DFT results

r2SCAN run on Ba4InNbO8 [P4/nmm] finished: net magnetic moment = 0.00 μB/atom
r²SCAN+D4 run on TeO2 [Pnma] finished: net magnetic moment = 0.00 μB/atom